Computed values

ilmenite-type NaNbO3 (R-3), (10-11) surface, 17.9 Å film by HSE06+D3(BJ) -> EA 2.26 eV